Simulation summary

trigonal AlGeO₃ (P-31m) by DFT (r2SCAN) → upper limit of the phonon spectrum 855 1/cm, ωLO,max at Γ 855 1/cm, ⟨ωph⟩ 455 1/cm, θD (from mean phonon frequency) 874 K, width of the widest forbidden frequency range between phonon bands 57 1/cm, zero-point vibrational energy 84.7 meV per atom
monoclinic NiP₂O₆ (C2/c) by r2SCAN+U → upper limit of the phonon spectrum 1383 1/cm, ωLO,max at Γ 1375 1/cm, ⟨ωph⟩ 528 1/cm, θD (from mean phonon frequency) 1013 K, width of the widest forbidden frequency range between phonon bands 130 1/cm, zero-point vibrational energy 98.2 meV per atom
BaCu2SiSe3S (P1) by r2SCAN+rVV10 → upper limit of the phonon spectrum 518 1/cm, ωLO,max at Γ 518 1/cm, ⟨ωph⟩ 168 1/cm, θD (from mean phonon frequency) 322 K, width of the widest forbidden frequency range between phonon bands 100 1/cm, zero-point vibrational energy 31.2 meV per atom
orthorhombic W₃In₂O₁₂ (Pbcn) by DFT (r2SCAN) → upper limit of the phonon spectrum 1032 1/cm, ⟨ωph⟩ 375 1/cm, θD (from mean phonon frequency) 720 K, width of the widest forbidden frequency range between phonon bands 428 1/cm, zero-point vibrational energy 69.8 meV per atom, specific heat at constant volume at 298 K 0.326 J/(g K)
α-PbO2-type MnF₂ by r2SCAN+U → upper limit of the phonon spectrum 499 1/cm, ωLO,max at Γ 499 1/cm, ⟨ωph⟩ 243 1/cm, θD (from mean phonon frequency) 466 K, width of the widest forbidden frequency range between phonon bands 0 1/cm, zero-point vibrational energy 45.2 meV per atom; vs expt.: MnF2 (rutile, P42/mnm): Debye temperature 397.6 K (298 K, from elastic constants, from Hill average sound velocities at room temperature, resonance)
orthorhombic Ca₄SbNTe (Cmcm) by r2SCAN+rVV10 → upper limit of the phonon spectrum 488 1/cm, ⟨ωph⟩ 185 1/cm, θD (from mean phonon frequency) 355 K, width of the widest forbidden frequency range between phonon bands 0 1/cm, zero-point vibrational energy 34.4 meV per atom, specific heat at constant volume at 298 K 0.379 J/(g K)
tetragonal AlMoO₉P₂ (P4/ncc) by r2SCAN+U → upper limit of the phonon spectrum 1268 1/cm, ⟨ωph⟩ 518 1/cm, θD (from mean phonon frequency) 994 K, width of the widest forbidden frequency range between phonon bands 236 1/cm, zero-point vibrational energy 96.4 meV per atom, specific heat at constant volume at 298 K 0.620 J/(g K)
NaBrO3 (P213) by DFT (r2SCAN) → upper limit of the phonon spectrum 844 1/cm, ωLO,max at Γ 844 1/cm, ⟨ωph⟩ 323 1/cm, θD (from mean phonon frequency) 620 K, width of the widest forbidden frequency range between phonon bands 317 1/cm, zero-point vibrational energy 60.1 meV per atom; vs expt.: Debye temperature 217 K (from elastic constants, BrO3 counted as one unit)
monoclinic FeBiO₃ (C2/c) by r2SCAN+U → upper limit of the phonon spectrum 646 1/cm, ⟨ωph⟩ 297 1/cm, θD (from mean phonon frequency) 570 K, width of the widest forbidden frequency range between phonon bands 0 1/cm, zero-point vibrational energy 55.3 meV per atom, specific heat at constant volume at 298 K 0.327 J/(g K)
tetragonal RuLaGe (P4/nmm) by DFT (r2SCAN) → upper limit of the phonon spectrum 246 1/cm, ⟨ωph⟩ 145 1/cm, θD (from mean phonon frequency) 278 K, width of the widest forbidden frequency range between phonon bands 22 1/cm, zero-point vibrational energy 26.9 meV per atom, specific heat at constant volume at 298 K 0.228 J/(g K)
hexagonal RhNd₂Si₃ (P6/mmm) by DFT (r2SCAN) → upper limit of the phonon spectrum 434 1/cm, ⟨ωph⟩ 202 1/cm, θD (from mean phonon frequency) 388 K, width of the widest forbidden frequency range between phonon bands 33 1/cm, zero-point vibrational energy 37.6 meV per atom, specific heat at constant volume at 298 K 0.285 J/(g K)
tetragonal Mg₂Cs₃Cl₇ (I4/mmm) by r2SCAN+rVV10 → upper limit of the phonon spectrum 312 1/cm, ωLO,max at Γ 312 1/cm, ⟨ωph⟩ 140 1/cm, θD (from mean phonon frequency) 269 K, width of the widest forbidden frequency range between phonon bands 0 1/cm, zero-point vibrational energy 26.0 meV per atom
rhombohedral ordered ZnSe₀.₈S₀.₂ (R3m) by DFT (r2SCAN) → upper limit of the phonon spectrum 329 1/cm, ωLO,max at Γ 329 1/cm, ⟨ωph⟩ 165 1/cm, θD (from mean phonon frequency) 317 K, width of the widest forbidden frequency range between phonon bands 0 1/cm, zero-point vibrational energy 30.7 meV per atom
monoclinic VSe₂O₆ (P2₁/c) by r2SCAN+U → upper limit of the phonon spectrum 853 1/cm, ⟨ωph⟩ 384 1/cm, θD (from mean phonon frequency) 737 K, width of the widest forbidden frequency range between phonon bands 80 1/cm, zero-point vibrational energy 71.5 meV per atom, specific heat at constant volume at 298 K 0.541 J/(g K)
cubic FeSe₂ by DFT (r2SCAN) → upper limit of the phonon spectrum 339 1/cm, ωLO,max at Γ 339 1/cm, ⟨ωph⟩ 219 1/cm, θD (from mean phonon frequency) 420 K, width of the widest forbidden frequency range between phonon bands 0 1/cm, zero-point vibrational energy 40.7 meV per atom; vs expt.: FeSe2 (Pnnm): Debye temperature 366 K (calorimetric, low-temperature limit)
β1-ZnNi (P4/mmm) by DFT (r2SCAN) → upper limit of the phonon spectrum 278 1/cm, ⟨ωph⟩ 183 1/cm, θD (from mean phonon frequency) 352 K, width of the widest forbidden frequency range between phonon bands 0 1/cm, zero-point vibrational energy 34.1 meV per atom, specific heat at constant volume at 298 K 0.375 J/(g K)
hexagonal SnRhZr (P-62c) by DFT (r2SCAN) → upper limit of the phonon spectrum 247 1/cm, ⟨ωph⟩ 144 1/cm, θD (from mean phonon frequency) 277 K, width of the widest forbidden frequency range between phonon bands 0 1/cm, zero-point vibrational energy 26.9 meV per atom, specific heat at constant volume at 298 K 0.229 J/(g K)
cubic IrO₂ (Pa-3) by DFT (r2SCAN) (remark: may be too low, without LO-TO splitting) → upper limit of the phonon spectrum 688 1/cm
hexagonal diamond Si (P6₃/mmc) by DFT (r2SCAN) → upper limit of the phonon spectrum 513 1/cm, ⟨ωph⟩ 335 1/cm, θD (from mean phonon frequency) 643 K, width of the widest forbidden frequency range between phonon bands 0 1/cm, zero-point vibrational energy 62.4 meV per atom, specific heat at constant volume at 298 K 0.703 J/(g K); vs expt.: Si (phase not stated): Debye temperature 645 K (low temperature limit)
trigonal Nb₂MgBa₃O₉ (P-3m1) by DFT (r2SCAN) → upper limit of the phonon spectrum 798 1/cm, ωLO,max at Γ 790 1/cm, ⟨ωph⟩ 311 1/cm, θD (from mean phonon frequency) 596 K, width of the widest forbidden frequency range between phonon bands 53 1/cm, zero-point vibrational energy 57.8 meV per atom
rhombohedral PrRbSe₂ (R-3m) by r2SCAN+rVV10 → upper limit of the phonon spectrum 198 1/cm, ωLO,max at Γ 198 1/cm, ⟨ωph⟩ 109 1/cm, θD (from mean phonon frequency) 209 K, width of the widest forbidden frequency range between phonon bands 0 1/cm, zero-point vibrational energy 20.3 meV per atom
CuNi3O4 (Cmmm) by r2SCAN+U → upper limit of the phonon spectrum 559 1/cm, ωLO,max at Γ 558 1/cm, ⟨ωph⟩ 314 1/cm, θD (from mean phonon frequency) 602 K, width of the widest forbidden frequency range between phonon bands 0 1/cm, zero-point vibrational energy 58.3 meV per atom
triclinic W₂ScCuO₈ (P-1) by DFT (r2SCAN) → upper limit of the phonon spectrum 924 1/cm, ωLO,max at Γ 911 1/cm, ⟨ωph⟩ 373 1/cm, θD (from mean phonon frequency) 716 K, width of the widest forbidden frequency range between phonon bands 70 1/cm, zero-point vibrational energy 69.4 meV per atom
Sm3Si6N11 (P4bm) by DFT (r2SCAN) → upper limit of the phonon spectrum 1201 1/cm, ωLO,max at Γ 1201 1/cm, ⟨ωph⟩ 518 1/cm, θD (from mean phonon frequency) 993 K, width of the widest forbidden frequency range between phonon bands 98 1/cm, zero-point vibrational energy 96.3 meV per atom
BaS4O13 (C2/c) by DFT (r2SCAN) → upper limit of the phonon spectrum 1440 1/cm, ωLO,max at Γ 1440 1/cm, ⟨ωph⟩ 517 1/cm, θD (from mean phonon frequency) 991 K, width of the widest forbidden frequency range between phonon bands 123 1/cm, zero-point vibrational energy 96.1 meV per atom
rhombohedral Co₃B₇O₁₃I (R3c) by r2SCAN+U → upper limit of the phonon spectrum 1378 1/cm, ωLO,max at Γ 1378 1/cm, ⟨ωph⟩ 607 1/cm, θD (from mean phonon frequency) 1164 K, width of the widest forbidden frequency range between phonon bands 154 1/cm, zero-point vibrational energy 112.8 meV per atom
orthorhombic Cu₂NaO₂ (Pnma) by DFT (r2SCAN) → upper limit of the phonon spectrum 632 1/cm, ⟨ωph⟩ 292 1/cm, θD (from mean phonon frequency) 561 K, width of the widest forbidden frequency range between phonon bands 14 1/cm, zero-point vibrational energy 54.4 meV per atom, specific heat at constant volume at 298 K 0.565 J/(g K)
monoclinic NiLaF₅ (C2/c) by r2SCAN+U → upper limit of the phonon spectrum 593 1/cm, ωLO,max at Γ 593 1/cm, ⟨ωph⟩ 238 1/cm, θD (from mean phonon frequency) 457 K, width of the widest forbidden frequency range between phonon bands 0 1/cm, zero-point vibrational energy 44.3 meV per atom
double perovskite RhMgLa₂O₆ by DFT (r2SCAN) (remark: may be too low, without LO-TO splitting) → upper limit of the phonon spectrum 678 1/cm
monoclinic SmKP₂S₆ (P2₁) by DFT (r2SCAN) → upper limit of the phonon spectrum 674 1/cm, ωLO,max at Γ 674 1/cm, ⟨ωph⟩ 248 1/cm, θD (from mean phonon frequency) 475 K, width of the widest forbidden frequency range between phonon bands 85 1/cm, zero-point vibrational energy 46.0 meV per atom
rhombohedral SiO₂ (R-3) by DFT (r2SCAN) → upper limit of the phonon spectrum 1236 1/cm, ωLO,max at Γ 1236 1/cm, ⟨ωph⟩ 566 1/cm, θD (from mean phonon frequency) 1085 K, width of the widest forbidden frequency range between phonon bands 225 1/cm, zero-point vibrational energy 105.2 meV per atom; vs expt.: SiO2 (quartz): Debye temperature 567 K (298 K, from elastic constants, from room-temperature elastic data)
Cu2C2N3H2Br2 (C2/c) by DFT (r2SCAN) → upper limit of the phonon spectrum 3278 1/cm, ⟨ωph⟩ 714 1/cm, θD (from mean phonon frequency) 1369 K, width of the widest forbidden frequency range between phonon bands 1734 1/cm, zero-point vibrational energy 132.7 meV per atom, specific heat at constant volume at 298 K 0.453 J/(g K)